Calculated properties

formula	symmetry	functional	E_form [eV atom⁻¹]
RbLiHPO3	C2	r2SCAN+rVV10	-2.12
ZrCoCu	Cmcm	r2SCAN	-0.16
MgBe2Te3	#36	r2SCAN+rVV10	-0.62
Nb13Pt3	#38	r2SCAN	-0.28
FeSiB	C2/m	r2SCAN	-0.18
Ti2MnFe3	#194	r2SCAN	-0.18
LaY2Ir	Pnma	r2SCAN	-0.57
CuPt2Se4	#10	r2SCAN+rVV10	-0.37
ZrTa3C4	#65	r2SCAN	-0.79
titanium pyroarsenate	#15	HSE06	-1.80
Y15VSe16S16	#1	r2SCAN	-1.88
Cu2InAlSe2S2	P1	r2SCANh	-0.78
Cu8In7RhSe8S8	#5	r2SCANh	-0.58
Sc3MgN	#221	r2SCAN	-0.90
ordered ZnTe0.2Se0.8	#119	r2SCAN+rVV10	-0.76
La36CrMo5O72	#2	r2SCAN	-3.40